Simulation summary

rVV10 gives Pb₂MgSTeSe (Cm) (remark: doubtful: it includes the strain energy of another functional's geometry) a formation energy of -0.70 eV per atom.
GGA-PBEsol predicts that In₃Ga₂P₄As (I4̄m2) has a formation energy of -0.25 eV per atom.
r²SCAN gives BaGa₆ (Cmcm) a formation energy of -0.31 eV per atom.
PET-OMat-S+D3(BJ) (machine-learned potential) predicts that CsNa2VSe4 (I-42m) has a formation energy of -0.92 eV per atom.
BLYP gives TaMoRuCo5 (Pmm2) (remark: doubtful: it includes the strain energy of another functional's geometry) a formation energy of -0.07 eV per atom.
PET-OMAD-S+D3(BJ) (machine-learned potential) gives Be2Zn3Se3Te2 (Cm) a formation energy of -0.50 eV per atom.
AM05 gives BaNi₄O₈ (R3̄m) (remark: doubtful: it includes the strain energy of another functional's geometry) a formation energy of -1.10 eV per atom.
r2SCAN+D3(BJ) predicts that CaCu₃O₄ (Cmmm) (remark: doubtful: it includes the strain energy of another functional's geometry) has a formation energy of -1.33 eV per atom.
r2SCAN+SOC predicts that Pd2Bi (Cmc21) has a formation energy of -0.16 eV per atom.
vdW-DF3-opt1 predicts that Ag2HgSiSe3Te (Cm) (remark: doubtful: it includes the strain energy of another functional's geometry) has a formation energy of -0.17 eV per atom.
RPA@r2SCAN gives Y2TeS (R-3m) (remark: doubtful: it includes the strain energy of another functional's geometry) a formation energy of -1.94 eV per atom.
GAM predicts that Li₂AgCl (Cmcm) has a formation energy of -0.75 eV per atom.